[r2SCAN+rVV10] bare W(110) surface, reaction [C2H6N]* + MoO2Br2 → Br* + [C2H6N]MoO2Br* at a full inhibitor layer of bis(dimethylamino)dimethylsilane (bound by SiMe2(NMe2)2 → SiC4H12N* + C2H6N*; 1.3 per nm²), simulation cell cross-section 1.48 nm²: Bader charge of the reacting W atom at the transition state = 0.10 e, Bader charge of the reacting N atom at the transition state = -1.18 e, Bader charge of the reacting Mo atom at the transition state = 1.15 e, Bader charge of the reacting Br atom at the transition state = -0.55 e